We ran GFN1-xTB (tight binding) on hexagonal boron nitride [P63/mmc, No. 194] (+2% (0001) biaxial strain) and found that its energy relative to the unstrained structure is 23.43 meV per atom and its avg. in-plane stress (+ = tension) is 19.56 GPa.